Computed values

Compound  Case  Functional  Result
polar orthorhombic (Pca21) HfO2 with La on 6.25% of the cation sites and Ta on 6.25% of the cation sites  in-plane lattice fixed to the polar phase's (001) plane at 0% biaxial strain, most stable orientation of this phase, one Hf28La2Ta2O64 special quasirandom structure  r²SCAN+rVV10  volume per cation 33.76 Å^3; mean in-plane stress (tensile positive) 0.0 GPa
polar orthorhombic (Pca21) ZrO2 with Sc on 3.12% of the cation sites and V on 3.12% of the cation sites  σ = 0, Zr30ScVO64 SQS (one configuration), lowest path found for P reversal of 32 f.u., no constraint on the path  r²SCAN+rVV10  average volume per cation in the transition-state structure 33.94 Å^3; computed VBM–CBM gap (at the transition state) 2.52 eV
layered h-BeO (constrained to planar sheets)  σij = 0 for all components  r²SCAN+rVV10  volume per cation 16.20 Å^3; axial ratio c/a 1.935
Y,Cl-codoped polar orthorhombic ZrO2 (Pca2₁) with Y on 3.12% of cation sites and Cl on 1.56% of anion sites  zero pressure, one Zr31YO63Cl SQS  r²SCAN+rVV10  volume per cation 34.35 Å^3; average polar anion displacement relative to the fluorite structure 0.295 angstrom